Q: What does Boltzmann equation in r²SCAN give for Ca6HfO8 in #225?
A: The fractional contribution of intermode tunnelling to κph at T = 300 K from the phonon Boltzmann equation in r2SCAN is 4.75 %, the max/min LTC anisotropy at 300 K (DFT-r2SCAN + BTE) is 1.00, the lowest directional κL at 300 K (r2SCAN, phonon BTE) is 7.53 W/m-K, the ⟨Γ/ω⟩ (phonon BTE, r2SCAN, 300 K) is 1.77 % and the isotropic average of the lattice thermal conductivity at 300 K at the r2SCAN level is 7.53 W/m-K.